First-principles data

MgCdH3F (Amm2) was studied in PET-MAD-S 1.6 (machine-learned potential) (remark: doubtful: the cell is unstable against strain in DFT), where its Hill shear modulus equals 18.12 GPa and its VRH Young's modulus equals 48.97 GPa.

Within MACE-MPA-0 (machine-learned potential), Au2AsPO8 (C2) (remark: doubtful: it relaxed to a cell whose proportions differ from the given one's by over 8%) is found to have a Hill shear modulus of 15.48 GPa, a VRH Young's modulus of 39.73 GPa, a Poisson's ratio νH in the Hill approximation of 0.283, a polycrystalline P-wave velocity of 3.095 km s⁻¹, a vt (polycrystal) of 1.702 km s⁻¹ and a Debye temperature derived from elastic moduli of 222.9 K.

Within SevenNet-0+D3(BJ) (machine-learned potential), LiBiSn2O6 (P4/mmm) is found to have a Hill shear modulus of 75.37 GPa, a VRH Young's modulus of 195.3 GPa, a single-crystal elastic constant C11 of 289.8 GPa, a single-crystal elastic constant C12 of 72.03 GPa, a single-crystal elastic constant C13 of 98.81 GPa and a single-crystal elastic constant C33 of 317.2 GPa.

Ca2ZrTiO6 (P4/mmm) was studied in MACE-MPA-0 (machine-learned potential), where its Hill shear modulus equals 85.80 GPa, its VRH Young's modulus equals 220.1 GPa, its single-crystal elastic constant C11 equals 280.6 GPa, its single-crystal elastic constant C12 equals 139.9 GPa, its single-crystal elastic constant C13 equals 89.26 GPa and its single-crystal elastic constant C33 equals 322.9 GPa.